First-principles data

Formula; Symmetry; Functional; Computed energy band gap [eV]
Rb₁₈La₅TiSb₁₂O₃₆; C2/m, no. 12; DFT-HSE06; 2.3